DFT results

HSE06 on r2SCAN+rVV10 geometries gives ZB GaN containing 33.3% magnesium and 16.7% niobium (cation basis) (stress-free, one quasi-random Ga24Mg16Nb8N48 cell) (remark: not checked against measurements) a VBM relative to wurtzite, aligned at the anions of 0.22 eV and an E_CBM − E_CBM(wurtzite), aligned at the anions of -0.50 eV.
DD-r2SCAN gives Mn_i in silicon-I (net spin 4 μB at charge +1 and 3 μB at charge 0) (remark: such values missed their lab check) a luminescence band width at 0 K for capture of an electron by the defect with charge +1 of 0.10 eV and a PL band width W(0 K) for hole capture by the 0 state of 0.10 eV.
DD-r2SCAN predicts that the H_i–H_i complex in beta-silicon nitride (in its lowest form at each charge) (remark: not checked against measurements) has a relaxation volume ΔV_rel of the 0 charge state of 1.1 Å3, a strain derivative of the formation energy in charge state 0 under tensile biaxial strain in the (001) plane of -64 meV/% and a dE_f/dε (uniaxial stress ∥ [100], tensile ε > 0, q = 0) of -18 meV/%.
HSE06 on r2SCAN+rVV10 geometries predicts that anatase TiO2 co-doped with 1 In and 1 Ta on Ti sites per 8 formula units (lowest arrangement found, stress-free) (remark: the same calculation in r2SCAN+rVV10 missed its lab check; these methods wrongly put other TiO2 phases below rutile) has an E_rel (rutile reference) of -66.6 meV per formula unit.
r2SCAN+rVV10 gives polar orthorhombic (Pca2_1) Hf0.5Zr0.5O2, La on 3.12% of cation sites, Al on 3.12% of cation sites, compensating O vacancies on 1.56% of O sites (stress-free, one quasi-random Hf15Zr15LaAlO63 cell, single domain, axis 1 the long one and 3 along the polarization as counted from fluorite) (remark: not checked against measurements) an elastic tensor component C11 of 364 GPa, an elastic tensor component C22 of 355 GPa, an elastic tensor component C33 of 347 GPa, an elastic tensor component C23 of 111 GPa, an elastic tensor component C13 of 102 GPa and an elastic tensor component C12 of 138 GPa.
HSE06 on r2SCAN geometries gives an O atom (bonded to 3 In; 3.24 Å from the defect) at an O vacancy holding two H (charge 0; as two H on metals; the missing O was bonded to 4 In; nearest metals In at 2.2 Å, In at 2.2 Å, In at 2.2 Å, In at 2.3 Å and In at 3.7 Å) in amorphous In-Ga-Zn oxide (In:Ga:Zn = 4:1:1) (remark: such values missed their lab check; a learned potential made the glass; includes a lasting rearrangement of the glass) a ¹⁷O quadrupolar coupling constant C_Q of 6.29 MHz.
PBEsol gives rutile-phase TiO2 doped substitutionally with 1 Al in place of Ti and interstitially with 1 H per 8 formula units (lowest arrangement found, (101) film clamped to the lattice of SnO2, space group P1, the ideal rutile cell's axes) (remark: the same calculation in PBEsol on the r2SCAN+rVV10 structure missed its lab check; for one orientation of the dopants) an optical relative permittivity parallel to a of 5.64, an ε^∞_bb of 5.56 and a c-axis electronic dielectric constant of 7.06.
HSE06 predicts that regular indium-oxygen bond near the interface of amorphous Al2O3 on amorphous InGaZnO4 (2.0 Å into the amorphous InGaZnO4 from interface 1, total charge 0, reaction: among the atoms of In-O + HF, a step that breaks In-O, In-O, In-O, In-O, Zn-O, O-Al and O-H and forms In-O, In-O, In-F, In-O, O-Al, O-Al and O-H) (remark: one path at one site in one model; a more direct path may be much lower; may include a change elsewhere in the stack; not checked against measurements) has a relative energy of the transition state (zero: separated neutral site and HF gas molecule) of 0.15 eV.
r2SCAN gives Be on Sc's site in ScAl7N8 [Cm] (an ordered alloy) a number of unpaired electrons (q = 0) of 1 and a number of unpaired electrons (q = -1) of 0.0.
r2SCAN+rVV10 predicts that the reaction O-H* + RuCp2 → O-Ru(C5H5)* + CpH (RuCp2 = bis(cyclopentadienyl)ruthenium) on hydroxylated monoclinic ZrO2(-111) facet bearing 4.5 bridging OH groups per square nanometer (1.33 nm² cell) (remark: not checked against measurements) has an adsorbed-product state energy with respect to the isolated reactants of 0.40 eV, a net reaction energy with reactants and products at infinite separation of 2.09 eV, a ΔE, separated reactants → separated products, annealed surface of 0.84 eV and a product desorption energy of 1.68 eV.
TASK on r2SCAN geometries gives InP (F-43m) with O on 6.25% of the P sites (1.2×10²¹ cm⁻³) (periodic array of neutral dopants, at the undoped r2SCAN+rVV10 lattice, no spin-orbit coupling) (remark: not checked against measurements; its carriers are neither clearly free nor bound) a calculated VBM-referenced mean energy of the in-gap impurity band (IB) of 1.54 eV, a calculated E_min − E_VBM for the impurity band in the gap of 0.78 eV, a calculated highest energy of the in-gap dopant band relative to the VB edge of 1.69 eV, a filling fraction of the dopant-induced band in the gap of 50 %, a percentage oxygen character of the dopant-induced band in the gap of 7 % and a contribution of the atoms neighboring O to the in-gap impurity band of 38 %.
LAK on r2SCAN geometries predicts that a Ga atom (bonded to 5 O; to 6 O without the defect; 2.35 Å from the defect) at interstitial H (charge -1; as a hydroxyl; nearest metals Zn at 2.2 Å, Zn at 2.3 Å, Ga at 2.4 Å, In at 2.7 Å and In at 3.0 Å) in amorphous InGaZnO4 (a-InGaZnO4) (remark: such values missed their lab check; a learned potential made the glass; it may ionize in a larger cell; metals trap two of the electrons, and in HSE06 such forms are almost never as stable as charge +1; includes a lasting rearrangement of the glass; the sign means little, as η is near 1) has a ⁷¹Ga quadrupole coupling constant (C_Q) of 15.3 MHz.
B2GP-PLYP-D3(BJ)//ωB97X-D3(BJ) predicts that the reaction HNC(g) + e⁻ → C⁺(g) + NH⁻(g) + e⁻ (parent molecule: hydrogen isocyanide) (remark: not checked against measurements) has a thermochemical onset at 0 K of 20.04 eV.
harmonic transition-state theory on optB88-vdW//rev-vdW-DF2 predicts that MoN(CO)2* → Mo(CO)2* + N* on Mo(110) (remark: the same calculation in rev-vdW-DF2 missed its lab check on barriers) has a log10 kf(200 °C) in s⁻¹ of 4.9, a log10 kf(300 °C) in s⁻¹ of 6.3, a log10 kf(400 °C) in s⁻¹ of 7.2 and a log10(k_rev/s⁻¹) at 300 °C, per site at unit coverages of 8.2.
PBEsol on HSE06 geometries gives V_O in bixbyite yttrium oxide (charge +1, spin 1/2, about C1 symmetry, nucleus: Y with 5 O at 2.17 to 2.27 Å, 4.23 Å from the atom with the most spin) a site spin magnetisation (Voronoi-cell integration) of 0.168 electrons.
rev-vdW-DF2 predicts that Cp adsorbed on Co/Si-terminated CoSi2(110) has a shortest C-Co distance (adsorbate C, surface Co) of 2.03 Å, a shortest C-Si distance (adsorbate C, surface Si) of 1.93 Å and a max. C-C bond length (adsorbate) of 1.58 Å.
r2SCAN predicts that As-core 30° Shockley partial with As on the Ga site, in gallium arsenide (GaAs) [#216] (Burgers vector 1/6⟨112⟩, line along ⟨110⟩, glide plane (111), core structure: glide set, with its core atoms paired along the line, one defect per 16.0 Å of line) (remark: this method missed its lab check in Si) has a defect–dislocation interaction energy at EF = Eg/2 above the VBM, attraction counted as positive, charge 0 at the core and +1 in bulk of 0.84 eV and a defect–dislocation binding energy for q = 0, positive for attraction of 0.97 eV.
HSE06 gives the V_Si–H_i complex in alpha-quartz silica (charge +1, spin 1, about C1 symmetry, nucleus: Si with 4 O at 1.61 to 1.62 Å, 3.29 Å from the atom with the most spin) (remark: the isotropic part lacks core polarization) a smallest-magnitude principal value of the ²⁹Si hyperfine tensor of 0.36 MHz, a ²⁹Si A-tensor principal component of second-largest magnitude of 0.36 MHz and a ²⁹Si HF tensor principal value Aii (largest in magnitude) of -0.58 MHz.
r2SCAN+rVV10 + transition-state theory with a kT/h prefactor predicts that an intact Zn–O bond close to the interface between amorphous SiO2 and the amorphous InGaZnO4 beneath it (model 2) (0.1 Å into the amorphous SiO2 from interface 1, total charge 0, reaction: Zn-O + H2 → Zn-H + H-O) (remark: one path at one site in one model; may include a change elsewhere in the stack; not checked against measurements) has a log10 of the ZPE-corrected forward rate constant in s⁻¹ at 125 °C of -5.5, a log10 of the ZPE-corrected forward rate constant in s⁻¹ at 400 °C of 2.3, a log10 kr (s⁻¹, ZPE-corrected, T = 125 °C) of -1.7 and a log10 kr (s⁻¹, ZPE-corrected, T = 400 °C) of 4.5.
r2SCAN+rVV10 gives the ZrN(100)-supported In_3 cluster (bare support) (lowest form found, unreacted with the surface) (remark: this method missed its lab check) an energy gain per atom on clustering of isolated adatoms (positive if clustering is favorable) of 0.25 eV, an energy required to detach a single atom from the cluster onto the bare surface as an isolated adatom of 0.23 eV and an Eb/n relative to isolated gas-phase atoms (positive = bound) of 2.84 eV.
ωB97M-V//ωB97X-D3(BJ) predicts that gaseous Zn(NH2)2 (name: diamidozinc) has a ΔE for cation relaxation from the neutral equilibrium structure of -0.46 eV.
PBEsol gives C15 Al2La (r2SCAN structure) a ⟨vF⟩ of 4.31 ×10⁵ m/s.
rev-vdW-DF2//r2SCAN+rVV10 predicts that the etch step (*Si)Si(OH)3 + H2O(g) → *SiH + Si(OH)4(g) (H2O breaking the last Si-Si back bond; once the site has reacted with 2 H2O) on hydrogen-passivated Si0.5Ge0.5(100)-2×1 surface with a single H bonded to every dimer atom (at the Si that starts bonded to O at 1.63, O at 1.64, O at 1.65 and Si at 2.36 Å, whose 2.36 Å bond breaks, 1.22 nm² cell) (remark: not checked against measurements; one random arrangement of the alloy) has a reactant adsorption energy (negative if bound) of -0.44 eV.
r2SCAN+rVV10 predicts that the ligand transfer F* + Hhfac → hfac* + HF, which hands hfac to a top Al atom (originally bonded to 2 O and 2 F) on fluorinated α-Al2O3(0001), θ(F) = 10.2 nm⁻² (1.37 nm² cell) (remark: the starting site has a lower form) has a ZPE correction to Ea (from the adsorbed state) of -0.12 eV, a ΔZPE of the transition state relative to the separated reactants of -0.07 eV, a zero-point correction to the adsorption energy before reaction of 0.05 eV and a zero-point correction to ΔEr, non-interacting reactants to non-interacting products of -0.07 eV.
optB88-vdW on rev-vdW-DF2 geometries predicts that an ordered monolayer of the phosphonic acid C18H39O3P (R-PO(OH)2 → RPO3H* + H*, R = octadecyl, H* on a surface anion) on bare anatase TiO2(101) (remark: not checked against measurements; a small difference, which magnifies errors) has an incremental reaction energy per added molecule (2.58 → 3.45 nm⁻², negative if exothermic) of -4.1 eV.
HSE06 (relaxed in HSE06) gives an O vacancy occupied by a single H atom in amorphous In-Ga-Zn-O (In:Ga:Zn = 5:1:6) (mean over sites) (remark: a learned potential made the glass; not checked against measurements) a H incorporation energy per atom in the vacancy, referenced to H2 gas, charge 0 when empty and +1 when filled, Fermi level at the CBM (negative is favorable) of -0.45 eV and a H incorporation energy per atom in the vacancy, referenced to H2 gas, charge +2 when empty and +1 when filled, Fermi level at the CBM (negative is favorable) of -0.24 eV.
RPA@r2SCAN on r2SCAN+rVV10 geometries gives tetragonal HfO2 (P42/nmc) (clamped to the polar phase's (001) plane at -3% biaxial strain, in its own lowest orientation) (remark: the same calculation in r2SCAN+rVV10 missed its lab check) an energy above the polar Pca2_1 film of 39.3 meV per formula unit.
r2SCAN+rVV10 predicts that TiF4/Rh(111), clean surface (coverage 1.01 per nm², intact) has a shortest adsorbate–surface Ti–Rh distance of 2.40 Å, a shortest adsorbate–surface F–Rh distance of 2.18 Å and a largest change in titanium-fluorine bond length on adsorption of 0.171 Å.
one-shot HSE06 on r2SCAN+rVV10 orbitals and geometries gives a free-standing (001) film of 3 cation layers cut from polar orthorhombic (Pca21) Hf0.5Zr0.5O2 (polar axis c, Hf and Zr in alternate planes, with 1 × (F⁻ added on the positive face and O replaced by F on the negative face) per 26 Å² cell) (remark: not checked against measurements) a surface energy (mean of both faces, relative to the crystal and free HF and H2O at 0 K) of 0.99 J m-2, an energy with respect to the bulk monoclinic (P21/c) phase and isolated HF and H2O molecules at 0 K of 609.0 meV per cation, a parent bulk phase energy with the monoclinic (P21/c) bulk set to zero of 66.7 meV per cation, a ΔE_rxn per surface charge pair for bare slab + HF → modified slab + H2O of -3.873 eV and an IE shift vs. bare film (from bulk Ev, avg. of both faces) of -0.01 eV.
r2SCAN+rVV10//rev-vdW-DF2 gives the bond-breaking step that turns adsorbed AlH(CH3)Cl into adsorbed AlH(CH3) plus chlorine adatom on Al/Rh-terminated RhAl(110) (remark: the same calculation in rev-vdW-DF2 missed its lab check) a transition-state energy relative to the adsorbed reactant of 0.05 eV and an ETS − E(gas-phase reactant) of -2.93 eV.
B2GP-PLYP-D3(BJ)//ωB97X-D3(BJ) predicts that the reaction Al2Cl6(g) + e⁻ → AlCl3⁺(g) + AlCl3⁻(g) + e⁻ (remark: not checked against measurements) has a thermochemical onset at 0 K of 11.45 eV.
r2SCAN gives polar orthorhombic (Pca21) HfO2 with Sc on 6.25% of the cation sites, compensating vacancies on 1.56% of the O sites and uncompensated vacancies on 1.56% of the O sites (stress-free, one quasi-random Hf30Sc2O62 cell, single domain, axis 1 the long one and 3 along the polarization as counted from fluorite) (remark: not checked against measurements) an elastic tensor component C11 of 372 GPa, an elastic tensor component C22 of 395 GPa, an elastic tensor component C33 of 396 GPa, an elastic tensor component C23 of 130 GPa, an elastic tensor component C13 of 111 GPa and an elastic tensor component C12 of 145 GPa.